Computed values

Calculations on a neutral vacant fluorine site (Va_F) (site 1 of 3) in ordered Mg0.75Zn0.25F2 (space group Immm, No. 71) (relative to the pure elements, supercell of 36 atoms) with RPBE (remark: doubtful: it includes the strain energy of another functional's geometry) yield an E_form of 6.6 eV.
Calculations on ScCl3 (space group R-3, No. 148) with r2SCAN+rVV10 yield a calculated band-gap energy of 4.1 eV.